First-principles data

Task: estimate the r2SCAN meta-GGA result for Os-189 Mossbauer data on ZnOsTh2 (P2_1/m).
Answer: e²qQ for Os 17.83 mm/s, electric field gradient (EFG) V_zz at osmium nuclei 25.0 ×10²¹ V/m² and osmium electric field gradient (EFG) asymmetry parameter 0.95

Q: What does r2SCAN+rVV10 give for C10H10OS (P-1)?
A: The ⟨q_Bader⟩(C) is 0.05 e and the ⟨q_Bader⟩(H) is 0.06 e.

Task: estimate the r2SCAN+SOC result for Mn2K3Cl2F5 (I4/mmm).
Answer: orbital magnetic moment of manganese with spins along c 0.002 Bohr magnetons and Mn orbital moment for magnetization along [1 −1 0] 0.003 Bohr magnetons

Q: What does r2SCAN meta-GGA give for Nb2Mn3Ir (C2)?
A: The occupation n_4d per Nb atom is 4.3, the normalized first moment of the occupied Nb 4d projected density of states about E_F is -2.06 eV, the occupation n_3d per Mn atom is 5.6, the normalized first moment of the occupied Mn 3d projected density of states about E_F is -2.84 eV, the occupation n_5d per Ir atom is 7.9 and the normalized first moment of the occupied Ir 5d projected density of states about E_F is -3.68 eV.

Task: estimate the r2SCAN meta-GGA result for Cr3Ir5 (Amm2).
Answer: spin wave stiffness parameter D_sw 5640 meV Å² and exchange stiffness 23 pJ/m

Task: estimate the r2SCAN meta-GGA result for the Na/Ga2AsSb(001) metal-semiconductor junction.
Answer: interface energy per unit area -1.16 J/m^2

Task: estimate the r2SCAN+SOC result for MnCo3P4 (Pm).
Answer: MAE per unit volume 0.036 MJ/m³ and anisotropy energy E_ani 0.020 meV per magnetic atom

Q: What does r2SCAN meta-GGA give for Ir-193 Mossbauer data on SnIr2Mg (P4/mmm)?
A: The quadrupole splitting ΔE_Q of Ir is -1.61 mm/s, the electric field gradient (EFG) V_zz at iridium nuclei is -10.4 ×10²¹ V/m² and the iridium electric field gradient (EFG) asymmetry parameter is 0.00.